Computed values

We ran HISS on substitutional tellurium on the oxygen site in corundum (Al₂O₃) (N↑ − N↓ equivalent to 0 μB at q = +2 and 1 μB at q = +1) and found that its mass-weighted structural difference ΔQ = (Σ mi ΔR_i²)^½ between charge states +2 and +1 is 2.76 amu^½ Å and its maximum atomic displacement between charge states +2 and +1 is 0.25 Å.
We ran HISS on the selenium-tellurium pair (Se_Si–Te_Si) in c-Si (N↑ − N↓ equivalent to 1 μB at q = +1 and 0 μB at q = 0) (remark: depends on the cell's size) and found that its mass-weighted structural difference ΔQ = (Σ mi ΔR_i²)^½ between charge states +1 and 0 is 0.61 amu^½ Å and its maximum atomic displacement between charge states +1 and 0 is 0.04 Å.